Computed values

r²SCAN+rVV10 predicts that the reaction Ti-O + NH3 → Ti-NH2 + H-O of one molecule with one Ti-O bond in a-TiO2 (for cleavage of one 1.92 Å bond selected for a low transition-state energy, where the attacked Ti has 5 O neighbors and the departing O has 3 Ti neighbors, with angles of 105° and 114° to the bond at that O) (remark: barely checked against measurements; a learned potential made the glass; other bonds change too; probably about 0.2 eV too low, to judge by coupled cluster on molecules; the search is unsure in glasses with a metal; the attacked bond doesn't fully break) has a transition-state energy relative to the gas-phase molecule and pristine glass of 0.57 eV.